Simulation summary

| compound | space group | case | method | remark | result | measured |
|---|---|---|---|---|---|---|
| chalcopyrite AgGaS2 | I-42d | Ti substituting for Ag, 1 in 8 | HSE06 | doubtful: the moment doesn't fit the electron count, so bands are partly filled on this k-mesh | computed width of the largest electronic gap close to E_F 0.974 eV; computed E_LUMO − E_HOMO 0.000 eV; net spin magnetic moment per cell 2.75 Bohr magnetons; largest atomic spin magnetic moment 1.646 Bohr magnetons | undoped AgGaS2 (chalcopyrite, I-42d): band gap 2.7 eV (298 K) |
| EuHfS3 | Pnma | (001) surface, 12.9 Å film | HISS | - | magnetization M 1.40 Bohr magnetons per atom | - |
| VFe4Au | #216 | Ta-on-vanadium substitution, on 1 of 4 sublattice sites | PBEsol | doubtful | density of states within about 0.4 eV of the Fermi energy 0.763 states/eV per atom; spin polarisation near the Fermi level -13.95 %; net spin magnetic moment per cell 24.59 Bohr magnetons; largest atomic spin magnetic moment 1.852 Bohr magnetons | - |
| Pd3AuBi2Sb6 | #148 | - | r2SCAN | - | density of states within about 0.4 eV of the Fermi energy 0.370 states/eV per atom | - |